First-principles data

r²SCAN gives cubic LiScPb (F-43m) a formation enthalpy of -0.39 eV/atom.